Computed values

[ωB97M-V/SMD//B3LYP-D4] TS2 for the aqueous H₂O₂ oxidation of the Si-Ge bond in the Si(OH)₃-Ge(GeH₃)₃ cluster model of SiGe, 3 further explicit waters, etchant at 1 mol/L, multistep oxidation; at this point: Ge-O forms, Si-Ge breaks, O-O breaks and H transfer: Si-Ge Wiberg bond order (bond to the leaving group) = 0.61, intrinsic atomic orbital charge on the central Si = 1.66 e, intrinsic atomic orbital charge on the leaving Ge = -0.21 e
[ωB97M-V/SMD//B3LYP-D4] the transition state in the aqueous oxidation of the Si-Ge bond of SiH2(GeH3)-GeH3 (a cluster model of SiGe) by H2O2, 4 further explicit waters, etchant at 1 mol/L, one-step oxidation; at this point: Si-O forms, Ge-O forms, Si-Ge breaks, O-O breaks and 4 H transfers: Si-Ge Wiberg bond order (bond to the leaving group) = 0.66, intrinsic atomic orbital charge on the central Si = 0.58 e, intrinsic atomic orbital charge on the leaving Ge = 0.13 e, Si-O Wiberg bond order (forming bond) = 0.49